Simulation summary

At the HSE06+D3(BJ) level, monoclinic BrIO2Sc2 (C2/m) shows an electron effective mass of 1.77 mₑ.